Simulation summary

Formula; Symmetry; Case; Functional; Remark; Result
orthorhombic Bi2(IO3)3(IO4); P212121, No. 19; -; r2SCAN meta-GGA; -; formation energy from the elements -0.6 eV/atom
orthorhombic RbHgScSe3; Cmcm, No. 63; gap: own, wavelength: 2000, thickness: 500; r2SCAN+rVV10; -; "calculated absorption onset relative to the band gap 0.19 eV; calculated Kane energy EP of the lowest direct interband transition 0.65 eV; spread in the absorption edge across light polarizations 0.24 eV; α at λ = 2000 nm 0.00 per μm; maximum theoretical power conversion efficiency (PCE) of a solar absorber layer 500 nm thick 23.7 %; n at 2000 nm 2.73"
tetragonal Li2PbF4; I422, No. 97; -; r2SCAN meta-GGA; -; "calculated density 5.46 g/cm³; energy relative to the most stable decomposition products 113 meV/atom; energy of cohesion 4.15 eV/atom"
orthorhombic Rb2MoSe4; Pnma, No. 62; -; r2SCAN, of the electrons alone, at long wavelengths; -; "linear birefringence 0.151; refractive index 2.292"
tetragonal ReAlSi; P4/nmm, No. 129; -; r2SCAN+rVV10; -; "separation ΔE between the top valence band and the next lower band at the hole band edge 0.13 eV; minimum interband spacing to the next-higher band over near-edge electron states 1.45 eV; closest approach in energy of the top valence band to the next lower band around the VBM 0.09 eV; heavier-carrier mean m* 0.52 m0; electron–hole directional contrast 23.6"
monoclinic CsTlI3; Cm, No. 8; -; r2SCAN meta-GGA; -; volume 50 Å3/atom
KGa2Al2; I4/mmm; -; phonons alone in PBEsol, at 300 K; -; 300 K mean free path of conduction electrons 15.0 nm
orthorhombic Ba3TlN; Pnma, No. 62; -; r2SCAN meta-GGA; -; "ωp,min over all directions 0.61 eV; highest Drude plasma frequency along any direction 1.47 eV; root mean square Fermi velocity 2.19 10⁵ m/s; ρ0λ 120.2 10⁻¹⁶ Ω m²; ρλ along the best axis 68.8 10⁻¹⁶ Ω m²; resistivity scaling figure of merit ρ0 × λ (worst axis) 231.7 10⁻¹⁶ Ω m²"
cubic TiPdSb; F-43m, No. 216; -; r2SCAN, for the best-conducting or the mean polarisation; above a zero of ε1 at 0.84 eV that is too damped to count; energy of the lowest-lying plasmon mode for the most conducting or the mean polarization 14.63 eV
cubic Nb2ReTc; Fm-3m, No. 225; -; r2SCAN meta-GGA; -; net magnetization 0.0 μ_B/atom
monoclinic YGeSbO6; Cm, No. 8; -; r2SCAN meta-GGA; -; CBM effective mass 0.42 m0
K2S; Fm-3m; -; r2SCAN+rVV10; -; calculated Kane energy EP of the lowest direct interband transition 4.62 eV